Formula, System, Functional, Remark, "Core-level O 1s binding energy (from the vacuum level of the adsorbate-free surface, calibrated to one measured line) [eV]", Core-level O 1s binding-energy shift (relative to the substrate's own line) [eV]
α-quartz SiO2(0001) with 9.7 geminal silanols per nm², "surface O atom (bonded to H and Si, and to Al of the adsorbate; donating an H bond to O; 0.1 Å above the adsorbate-free surface's top heavy atom) beside intact adsorbed AlCl3, coverage 0.70 per nm²", PBEsol ΔSCF on r²SCAN+rVV10 geometries, "its lab check passed, but had no case like this", 539.40, 1.42